Formula	Space group	Method	Result
monoclinic V₂Mo	C2/m	r2SCAN	volume 14.0 Å³/atom
rhombohedral ZnSbF₆	R3̄	r2SCAN	elastic constant (C11) 36.6 GPa; elastic constant (C12) -14.6 GPa; elastic constant (C13) 16.1 GPa; elastic constant (C33) 65.0 GPa; elastic constant (C44) 35.0 GPa; elastic constant (C14) -16.3 GPa
orthorhombic RbLi₂Be₂H₇	Pnma	r2SCAN + spin-orbit coupling	valence spin splitting 0.00 meV; valence spin splitting coefficient α 0.00 eV Å; conduction spin splitting 0.00 meV; conduction spin splitting coefficient α 0.00 eV Å
monoclinic InSiTe₃	C2/m	HSE06	calculated least direct gap 1.18 eV; calculated band gap with spin-orbit coupling 0.92 eV; calculated least direct gap with spin-orbit coupling 1.17 eV
tetragonal MoCrPt₁₄	P4/mmm	r2SCAN	nearest neighbours (Cr–Pt) 2.73 Å; nearest neighbours (Mo–Pt) 2.73 Å; nearest neighbours (Pt–Pt) 2.73 Å
InPaBr6	C2/m	r2SCAN+rVV10	mean Bader basin volume (In) 31.1 Å³; mean Bader basin volume (Pa) 19.0 Å³; mean Bader basin volume (Br) 40.0 Å³
hexagonal Sc₆GaSn₂	P6̄2m	r2SCAN	formation energy -0.63 eV/atom
monoclinic Sr₂Pd₆P	C2/m	r2SCAN	elastic constant (C44) 20.4 GPa; elastic constant (C55) 34.6 GPa; elastic constant (C66) 32.6 GPa; elastic constant (C15) 4.3 GPa; elastic constant (C25) -0.5 GPa; elastic constant (C35) 2.9 GPa
orthorhombic MgPdZn₂Ga	Cmcm	r2SCAN	formation energy -0.36 eV/atom
cubic Li₆RuH₈	Fm3̄m	r2SCAN shifted to the HSE06 gap	direct absorption at 589 nm 0.00 per μm; efficiency of an ideal solar cell 0.5 μm thick by direct absorption 3.6 %
monoclinic BiZnCrO₅	P2₁/c	HSE06	sizes of the largest moments within atomic spheres (Cr) 0.78 μB
tetragonal Sr₇Sb₃N₂	I4/mmm	r2SCAN+rVV10	elastic constant (C11) 86.7 GPa; elastic constant (C12) 26.4 GPa; elastic constant (C13) 26.0 GPa; elastic constant (C33) 86.9 GPa; elastic constant (C44) 24.9 GPa; elastic constant (C66) 33.2 GPa
hexagonal epsilon-NbN	-	r2SCAN	absorption of a small sphere in water (400 to 700 nm) 15 μm²/μm³; absorption of a small sphere in water (700 to 1350 nm) 2.2 μm²/μm³
NbNi4B2	Cmmm	r2SCAN	absorption of a small sphere in water (400 to 700 nm) 15 μm²/μm³; absorption of a small sphere in water (700 to 1350 nm) 4.2 μm²/μm³
rhombohedral Sc₂Hf₂Co₃	R3̄m	r2SCAN	states at the Fermi level 0.46 per eV per atom
orthorhombic Ce₂ThO₆	Immm	HSE06	calculated least direct gap 3.56 eV; calculated band gap with spin-orbit coupling 3.33 eV; calculated least direct gap with spin-orbit coupling 3.41 eV